low-cristobalite SiO2 (101) facet terminated by single silanols at 4.9/nm², N atom (in C12H31MoN4; bonded to 2 C and Mo; N-C 1.45 Å, N-Mo 1.97 Å) of the adsorbed product of the step O-H* + Mo(NtBu)2(NMe2)2 → O-Mo(NtBu)(NHtBu)(NMe2)2*, surface concentration Γ = 0.61 nm⁻² by r2SCAN ΔSCF on r2SCAN+rVV10 geometries (remark: not checked against measurements; the product may have lower forms) => core-level N 1s binding-energy shift (relative to N bonded to 2 C and Mo in gaseous Mo(NtBu)2(NMe2)2) 0.33 eV, initial-state part of the N 1s shift (relative to N bonded to 2 C and Mo in gaseous Mo(NtBu)2(NMe2)2) 1.08 eV, final-state (screening) part of the N 1s shift (relative to N bonded to 2 C and Mo in gaseous Mo(NtBu)2(NMe2)2) -0.75 eV
bare (0001) β-Si3N4, N atom (bonded to 3 H, and to Si of the surface; donating 2 H bonds to N) of intact adsorbed NH3, surface concentration Γ = 0.67 nm⁻² by HSE06 ΔSCF on r2SCAN+rVV10 geometries (remark: not checked against measurements; the surface is metastable, as it has a lower form) => N 1s BE shift from N with 3 bonded H neighbors in NH3 vapor 0.85 eV